Simulation summary

## amorphous InGaZnO4 of low density (5.53 g/cm³), O atom (bonded to 2 In and 1 Zn; to 2 In and 2 Zn without the defect; 2.97 Å from the defect) at interstitial H (charge +1; as a hydroxyl; nearest metals Zn at 2.6 Å, In at 2.7 Å, In at 2.8 Å, Ga at 3.2 Å and Ga at 3.2 Å)
DFT (r2SCAN) results
remark: not checked against measurements; a learned potential made the glass; includes a lasting rearrangement of the glass; without the cell's charged background, about 0.2 eV higher per unit of positive charge; with the core hole its sign may differ
initial-state O 1s binding energy relative to the average for oxygen in the defect-free film: -0.70 eV
initial-state contribution to the O 1s binding energy shift, referenced to the same atom with no defect present: -0.52 eV